Calculated properties

When Ba6Pd2TlBr3 (space group C2/m) is calculated with r2SCAN+rVV10, the Bader volume averaged over Ba sites is 31.4 Å3, the Bader volume averaged over Pd sites is 42.0 Å3, the Bader volume averaged over Tl sites is 54.3 Å3 and the Bader volume averaged over Br sites is 43.7 Å3.

When Ba4Nb3VO12 (space group Im-3m) is calculated with r2SCAN+U, the G-modulus is 98.0 GPa, the elastic modulus (E) is 244 GPa, the Poisson's ratio (μ) is 0.24, the calculated density is 6.50 g/cm³, the inverse volume compressibility is 159 GPa and the Ranganathan–Ostoja-Starzewski anisotropy index is 0.02.

We ran r2SCAN+U on CeWO4Br (space group Pc) and found that its calculated Eg (direct) is 1.57 eV and its calculated band gap in the presence of spin-orbit coupling is 1.43 eV.

We ran r2SCAN+rVV10 on Mg2RhBi5 (space group Cmcm) and found that its plasma energy is 3.30 eV, its rms Fermi velocity ⟨v_F²⟩^(1/2) is 5.28 ×10⁵ m/s, its ρ·λ is 25.3 ×10⁻¹⁶ Ω m², its ωp,min is 2.74 eV, its maximum plasma frequency is 3.69 eV and its ρλ product along the best axis is 20.7 ×10⁻¹⁶ Ω m².

We ran r2SCAN+U on KCeIn2Br6 (space group R3) and found that its Bader volume averaged over K sites is 22.1 Å3, its Bader volume averaged over Ce sites is 21.4 Å3, its Bader volume averaged over In sites is 34.2 Å3 and its Bader volume averaged over Br sites is 43.7 Å3.

We ran r2SCAN on YMgPt4 (space group F-43m) and found that its DOS at the Fermi level is 0.36 per eV per atom.

When La2ZrPt4Ga3 (space group P-4m2) is calculated with r2SCAN, the shortest Pt–Ga distance is 2.52 Å, the shortest Zr–Pt distance is 2.69 Å and the shortest La–Ga distance is 3.28 Å.

We ran r2SCAN+rVV10 on Gd3Au3Bi4 (space group I-43d) and found that its incompressibility is 80 GPa.